DFT results

We ran DFT (r2SCAN) on a (110)-oriented surface of TaMo (space group P4mm, #99) (9.0-Å-thick slab) and found that its average distance from each atom to its closest neighbor is 2.690 angstrom, its slab thickness d between the centres of the outermost atoms is 6.753 angstrom and its minimum interatomic distance is 2.635 angstrom.

We ran DFT (r2SCAN) on a (101)-oriented surface of IrPtSn₄ (space group P4/mmm, #123) (3.7-Å-thick slab) and found that its average distance from each atom to its closest neighbor is 2.721 angstrom, its slab thickness d between the centres of the outermost atoms is 1.650 angstrom and its minimum interatomic distance is 2.702 angstrom.

When a (110)-oriented film of Sr₂V₂O₇ (distrontium divanadate) (roughly 12 angstroms thick, using the ordered phase's crystallographic axes, outermost oxygen atoms replaced by sulfur) is calculated with DFT (PBEsol), the average distance from each atom to its closest neighbor is 1.857 angstrom, the geometric thickness (center to center of the outermost atoms) is 11.47 angstrom and the shortest interatomic distance between a substituted site and the remainder of the film is 2.173 angstrom.

When the (010) surface of Sc2MnRh3 (space group Cmmm) (6.6 Å film) is calculated with DFT (PBEsol), the average distance from each atom to its closest neighbor is 2.613 angstrom, the slab thickness d between the centres of the outermost atoms is 4.424 angstrom and the minimum interatomic distance is 2.520 angstrom.